Computed values

Formula; Case; Method; Electron affinity (EA) [eV]
Ga6Se5S; nanosheet; DFT-LDA; 3.70